With LDA on r²SCAN+rVV10 geometries, we obtain for a shorted metal-ferroelectric-metal structure of Pca2_1 Hf0.5Zr0.5O2(001) with Ta-terminated TaN(111) as top and bottom electrodes (8 cation planes thick, ordered alloy, rock-salt TaN strained to fit the film, abrupt single-domain model, polarization counted from cubic fluorite, with 1/2 N added for each outermost cation at its top interface, polarized toward the top interface) (remark: not checked against measurements; an electrode reconstructed; the film became distorted at an interface; an electrode reconstructed in the reference capacitor; includes any change in the interface's reconstruction) a ΔE(stoichiometric → N-rich interface), with N taken from N2 at 0 K, uncorrected of -3.49 eV per N added. Calculations on the band of the antisymmetric C-H stretch of CH2 bonded to two C (mixed with the antisymmetric C-H stretch of CH2 bonded to C and Si; one mode per cell) at the reacting site after the step O-H* + Si(nPr)Cl3 → O-Si(nPr)Cl2* + HCl on hydroxylated monoclinic HfO2(-111), with 2.3 terminal OH and 2.3 bridging OH per nm² (1.3 nm² cell) with DFT (PBEsol) (remark: the product may have lower forms) yield a d_avg of the bonds involved in the stretching mode of 1.106 Å. Calculations on dissolved Pd in Nb2N (P-31m) (rich limits set by the pure elements or spontaneous vacancies, ignoring other compounds) with RPBE on r²SCAN geometries (remark: the same calculation in r2SCAN missed its lab check) yield an activation energy for Nb-vacancy-mediated diffusion at equilibrium under Nb-rich conditions, referenced to the most stable site of 5.39 eV and an equilibrium activation energy Q for diffusion via Nb vacancies in the N-rich limit, measured from its lowest-energy site of 4.17 eV. With RPBE on r²SCAN geometries, we obtain for vacancy-assisted beryllium migration in Pd2Si (No. 189) (on Pd's site, paired with a vacancy of Pd) (remark: the same calculation in r2SCAN missed its lab check; the whole cell distorts, so it may depend on the cell's size) an Ea for diffusion at constant cv of 0.76 eV. With PBE0-D3(BJ)/SMD//B3LYP-D4, we obtain for the aqueous oxidation of the Si-H bond of SiH-H on an edge of a ten-atom cage cut from silicon and capped with H, as on a (100) face (a cluster model of silicon) by H2O2 with F⁻ (3 further explicit waters, etchant at 1 mol/L, its parts already together, multistep oxidation) (remark: this method missed its lab check) a G_rel of the reactant complex (RC) at 25 °C, with the infinitely separated reactants set to zero of 25.8 kJ/mol, a relative Gibbs free energy of TS1 (Si-O bond forming and 2 H transfers, 25 °C, separated reactants set to zero) of 69.7 kJ/mol, a G(adduct intermediate) − G(separated reactants) at 25 °C of 70.0 kJ/mol, a free energy of the second transition state (H–O bond forming, Si–H and O–O bonds breaking, hydrogen transfer) with respect to the isolated reactants at 25 °C of 109.0 kJ/mol and a G_rel of the product complex (25 °C, reference: infinitely separated reactants) of -398.2 kJ/mol. With HSE06 ΔSCF on r²SCAN+rVV10 geometries, we obtain for a C atom (bonded to 3 F and C) of intact adsorbed CF3COOH on clean m-ZrO2(-111) (coverage 0.75 per nm²) (remark: its lab check passed, but had no case like this; at best metastable, as a reacted form is lower; a bond of the surface opens) a binding energy Eb of the carbon 1s level with respect to the vacuum level of the surface without adsorbates (calibrated to one measured line) of 297.14 eV. Calculations on the reaction Ti(N(CH3)2)2Cl2* → Ti(N(CH3)2)Cl2* + N(CH3)2* on Si-terminated C54-TiSi2(111) precovered with 13.9 H per nm² (1.36 nm² cell) with harmonic transition-state theory on rev-vdW-DF2 (remark: this method missed its lab check on clean surfaces' barriers; the surface itself rearranges; the layer rearranges into a higher form than its reference, and a lower one may exist; may include a further rebuilding of the surface; getting through the layer probably has a higher barrier; may be too fast, as any rise to the separated fragments isn't counted) yield a 200 °C forward rate constant, log10(k/s⁻¹) of 5.3, a 300 °C forward rate constant, log10(k/s⁻¹) of 5.9, a 400 °C forward rate constant, log10(k/s⁻¹) of 6.3 and a log10 of the reactive sticking coefficient at 300 °C, neglecting site blocking by the layer of -6.7. With transition-state theory on HSE06-D3(BJ)//r²SCAN+rVV10, we obtain for the reaction O-Zr(NMe2)3* + N2H4 → O-Zr(NMe2)2(NHNH2)* + HNMe2 (co-reactant's ligand exchange; following O-H* + Zr(NMe2)4 → O-Zr(NMe2)3* + HNMe2; the grafted Zr is bonded to one O and one OH of the surface) on α-cristobalite SiO2(101) with 4.9 single silanols per nm² (1.63 nm² cell) (remark: r2SCAN+rVV10 missed its lab check on barriers; a barrierless path may exist; the starting surface has a lower form) a base-10 log of the elementary-step rate constant, in s⁻¹, from the adsorbed initial state at 100 °C of 5.2, a base-10 log of the elementary-step rate constant, in s⁻¹, from the adsorbed initial state at 200 °C of 6.9, a base-10 log of the elementary-step rate constant, in s⁻¹, from the adsorbed initial state at 300 °C of 8.0 and a base-10 log of the elementary-step rate constant, in s⁻¹, from the adsorbed initial state at 400 °C of 8.7. Calculations on an In atom (bonded to 6 O; 2.55 Å from the defect) at interstitial H (charge -1; as a hydroxyl; nearest metals In at 2.5 Å, In at 2.5 Å, In at 2.8 Å, In at 3.0 Å and In at 3.3 Å) in a-InGaO (In:Ga = 3:1) with LAK on r²SCAN geometries (remark: such values missed their lab check, which had only other elements; a learned potential made the glass; it may ionize in a larger cell; metals trap two of the electrons, and in HSE06 such forms are almost never as stable as charge +1; includes a lasting rearrangement of the glass; the sign means little, as η is near 1) yield a quadrupole coupling constant C_Q of ¹¹⁵In of -189 MHz. With r2SCAN meta-GGA, we obtain for a Si dangling bond (backed by two Si and one Ge, a centre of the Pb family) with Sb in place of the Si near the interface of SiO2 on biaxially strained Si0.75Ge0.25(001) (in-plane lattice constant of Si) (0.9 Å into the Si0.75Ge0.25 from interface 1) (remark: one site in one model; shallow levels aren't counted) an equilibrium defect charge state across the full band gap of Si0.75Ge0.25 of 0.00 e. Calculations on TaClBr3⁻ formation by electron attachment to gas-phase TaCl2Br3 with loss of a neutral chlorine atom with CCSD(T)//ωB97X-D3(BJ) (remark: not checked against measurements) yield a thermochemical threshold at 0 K of 1.46 eV. With harmonic transition-state theory on rev-vdW-DF2, we obtain for the elementary step SiHCl3(ads) → SiCl3(ads) + H(ads) on PF3-precovered (2.9 nm⁻²) δ-Ni2Si(100) with Ni termination, indexed in the b < a < c setting (1.05 nm² cell) (remark: this method missed its lab check on clean surfaces' barriers; the layer rearranges into a higher form than its reference, and a lower one may exist; an adsorbed state may be short-lived; it may split as it lands) a 200 °C forward rate constant, log10(k/s⁻¹) of 12.9, a 300 °C forward rate constant, log10(k/s⁻¹) of 13.0 and a 400 °C forward rate constant, log10(k/s⁻¹) of 13.0. With DD-r²SCAN, we obtain for the point defect Hf_{Al} in theta-Al2O3 (on the Al site with 6 O neighbours at a mean 1.93 Å, net spin 1 μB at charge 0 and 0 μB at charge -1) (remark: such values missed their lab check) an emission linewidth at 0 K for hole capture by the -1 charge state of 0.75 eV. With HSE06 on r²SCAN geometries, we obtain for a Ga atom (bonded to 4 O; 3.05 Å from the defect) at an O vacancy (charge +2; the missing O was bonded to 3 In; nearest metals In at 2.0 Å, In at 2.3 Å, In at 2.4 Å, Ga at 3.1 Å and Ga at 3.4 Å) in non-crystalline In–Ga–Zn oxide with [In]:[Ga]:[Zn] = 3:2:1 (remark: such values missed their lab check; a learned potential made the glass) a ⁷¹Ga quadrupolar coupling constant C_Q of -12.3 MHz. Calculations on the point defect Mo_{i} in Al8Mo3 (No. 12) (cell with β = 101°) with DFT (PBEsol) (remark: the same calculation in r2SCAN missed its lab check on diffusion in compounds; its lowest form is Mo on Al's site plus Al interstitial; a lower path may exist; the path runs obliquely to this direction) yield a migration energy Em (∥ c) of 0.85 eV, an Ea of diffusion along [001], formation energy included, stoichiometric material at 300 °C of 6.16 eV and an Esp − E_unrec (∥ c), saddle point minus unreconstructed defect of 0.58 eV. With r2SCAN meta-GGA, we obtain for an O atom (of a hydroxyl; neighbours Zn at 1.98 Å (which has 4 O), Zn at 2.15 Å (4 O), In at 2.16 Å (5 O); H at 0.979 Å; 0.98 Å from the defect) at interstitial H (charge -1; as a hydroxyl; nearest metals Zn at 2.3 Å, Zn at 2.4 Å, Zn at 2.5 Å, In at 2.9 Å and Zn at 2.9 Å) in non-crystalline In–Ga–Zn oxide with [In]:[Ga]:[Zn] = 5:1:6 (remark: not checked against measurements; a learned potential made the glass; it may ionize in a larger cell; metals trap two of the electrons, and in HSE06 such forms are almost never as stable as charge +1; includes a lasting rearrangement of the glass; without the cell's charged background, about 0.2 eV higher per unit of positive charge; with the core hole its sign may differ) an initial-state O 1s core-level binding energy shift relative to the O average in the defect-free film of 0.51 eV and an initial-state oxygen 1s core-electron binding energy minus that of the same atom without the defect of 0.24 eV.